## bare GaSb(110), reaction SiH4(g) → SiH3* + H* (dissociative adsorption; SiH3 goes to the Ga atom and H to the Sb atom) at two bonded surface atoms (bare Ga and bare Sb), slab model with a 1.58 nm² lateral cell
r2SCAN+rVV10 results
Bader partial charge of the reacting antimony atom at the transition state: -0.16 e
Bader partial charge of the reacting gallium atom at the transition state: 0.34 e
Bader partial charge of the reacting silicon atom at the transition state: 2.09 e
Bader partial charge of the reacting hydrogen atom at the transition state: -0.31 e

## gaseous RhF3, name: rhodium trifluoride
binary-encounter-Bethe (BEB) theory on G0W0 levels//ωB97X-D3(BJ) results
remark: not checked against measurements
peak electron-impact TICS: 8.65 Å²
electron kinetic energy at the ionisation cross-section peak (E_peak): 108 eV

## bare zinc-blende ZnS(110), surface S atom (bonded to 3 Zn, and to Hf of the adsorbate; 0.1 Å below the adsorbate-free surface's top heavy atom; one of 2 alike) beside intact adsorbed HfCl4, adsorbed at an areal density of 0.82/nm²
PBEsol ΔSCF on r2SCAN+rVV10 geometries results
remark: its lab check passed, but had no case like this
E_B(S 2p3/2) (adsorbate-free surface E_vac = 0, calibrated to one experimental line): 167.24 eV
ΔBE(S 2p3/2) vs. the substrate peak: 0.07 eV

## clean Ir(111), In atom (bonded to 3 Cl, and to Ir of the surface) of intact adsorbed InCl3, adsorbed at an areal density of 0.98/nm²
RPBE ΔSCF on r2SCAN+rVV10 geometries results
remark: not checked against measurements; at best metastable, as a reacted form is lower
work-function-corrected In 3d5/2 binding energy shift vs. In with 3 bonded Cl neighbours in InCl3 vapour (Φ of the adsorbate-free surface added): -3.66 eV

## N_O substitutional defect near the SiO2/Al0.25Ga0.75N interface, polar-face model, 2.1 Å into the amorphous SiO2 from interface 2, the N face, (000-1), of Al0.25Ga0.75N against SiO2, at a site bonded to 1 Ga + 1 Si, Fermi level at the VBM of Al0.25Ga0.75N, against N2 molecules and O2 molecules
HSE06 results
remark: one site in one model; not checked against measurements
ΔH_f (q = +2): 2.56 eV
ΔH_f (q = +1): 3.41 eV
ΔH_f (q = 0): 5.06 eV
ΔH_f (q = -1): 7.25 eV

## reaction HI* → H* + I* on Ru(0001) precovered with 1.9 (EtCp) per nm², slab area 1.59 × 10⁻¹⁴ cm² per cell
RPBE//rev-vdW-DF2 results
remark: the reactant is unbound in this method, so this means little
activation energy from the adsorbed reactant: 0.45 eV

## the reaction SiHCl3* → SiHCl2* + Cl* on Si-terminated C54-TiSi2(111) precovered with 5.9 I per nm², 1.36 nm² cell
harmonic transition-state theory on r2SCAN+rVV10//rev-vdW-DF2 results
remark: the same calculation in rev-vdW-DF2 missed its lab check on clean surfaces' barriers; the layer has a lower arrangement that the search missed; the surface itself rearranges; only an estimate, as no saddle converged
log10 k_fwd (s⁻¹) at 200 °C: -8.3
log10 k_fwd (s⁻¹) at 300 °C: -4.9
log10 k_fwd (s⁻¹) at 400 °C: -2.5
log10 of the reactive sticking probability at 300 °C, assuming no blocking by the layer: -18.2

## initially bare Si(100), with buckled dimers (p(2×2)), then modified (added Br: 10.2 per nm²), recoil ejection of SiBr3 from the surface, kick along the outward normal to the group SiBr3 as a whole, which has 1 Si-Si bond to the surface and whose Si lies 1.15 Å below the highest atom, 1.18 nm² cell at 0 K, one trajectory after a recoil of 2.69 eV
r2SCAN molecular dynamics results
max atomic displacement (slab atoms, at the time of SiBr3 escape): 0.41 angstrom